## ScHfPt [Pnma]
SG4 results
DOS within ~0.4 eV of EF: 0.710 states/eV per atom

## HgCs₂Te₂ [Ibam]
MACE-MPA-0+D3(BJ) (machine-learned potential) results
bulk elastic modulus: 17 GPa

## (010)-oriented Pb₃SSeTe surface [P2₁/m], 8.7 Å thick film
r2SCAN+rVV10 results
ionization potential: 4.96 eV

## AlCoRuHf [F4̄3m], Sn_{Al}, substitution level 1/8
PBEsol results
DOS within ~0.4 eV of EF: 0.375 states/eV per atom

## SnAlAgSe₄ [Imma], neutral V_{Sn}, 28 atoms per supercell
PBEsol results
computed energy gap between occupied and unoccupied states: 0.000 eV

## (110)-oriented AgAu₄Nb surface [P4/mmm], 6.1 Å thick film
LDA results
remark: doubtful: it includes the strain energy of another functional's geometry
surface energy: 1.79 J m-2

## (100)-oriented RbO₂F₂ surface [C2/m], 10.0 Å thick film
WC results
vacuum work function: 5.86 eV

## WTa₄C₂N₃ [P3m1], neutral V_{Ta} (site 2 of 4), 40 atoms per supercell
r2SCAN results
average nearest-neighbor outward relaxation at the defect site: 0.100 Å
maximum change in position of a host atom: 0.154 Å